Simulation summary

* V2Ni9As (P4/mmm): DFT-r2SCAN second-order elastic constant C11 312 GPa, second-order elastic constant C12 179 GPa, second-order elastic constant C13 171 GPa, second-order elastic constant C33 295 GPa, second-order elastic constant C44 101 GPa, second-order elastic constant C66 119 GPa
* Hf2RhCu (#123): DFT-r2SCAN second-order elastic constant C11 235 GPa, second-order elastic constant C12 116 GPa, second-order elastic constant C13 141 GPa, second-order elastic constant C33 218 GPa, second-order elastic constant C44 61.6 GPa, second-order elastic constant C66 29.0 GPa